DFT results

Task: estimate the HISS result for triclinic Hf2S2SeTe (P1).
Answer: DOS near E_F (about ±0.4 eV) 0.088 states/eV per atom

Task: estimate the HSE result for trigonal HgZn3STe3 (P3m1).
Answer: computed max. energy gap near E_F 0.501 eV and computed E_LUMO − E_HOMO 0.501 eV

Q: What does PET-OMAD-S (machine-learned potential) give for trigonal Hf3TiBi2P2 (P3m1)?
A: The enthalpy of formation is -0.87 eV/atom.

Q: What does r²SCAN give for tetragonal Hf2Zr3N5 (I4/mmm)?
A: The lattice constant a is 3.226 Å and the cell length c is 22.81 Å.

Q: What does GGA-PBEsol give for a Nb dopant on a W site (Nb_W) (next to 1 Ge and 9 Si) in orthorhombic W3MoGeSi7 (Imm2) (1 in 9)?
A: The DOS near E_F (about ±0.4 eV) is 0.188 states/eV per atom.

Task: estimate the HSEsol result for the (1 1 0) tetragonal hafnium monosulfide surface (I41md) (11.9 Å film).
Answer: computed minimum direct band gap 0.379 eV

Q: What does r²SCAN give for a Zn dopant on a Ta site (Zn_Ta) in double perovskite strontium aluminum tantalate (1 in 4)?
A: The highest spin moment of any atom is 0.254 μ_B.

Task: estimate the HSE result for the neutral Si vacancy (V_Si) (4-fold site) in tetragonal Ca2Ni4InSi3 (P-4m2) (30-atom cell, from the pure elements) (remark: doubtful: it includes the strain energy of another functional's geometry).
Answer: formation energy 1.20 eV